First-principles data

According to DFT-r2SCAN, tetragonal La3MgPd2 (space group P4/mmm, #123) has an E_f of -0.5 eV/atom.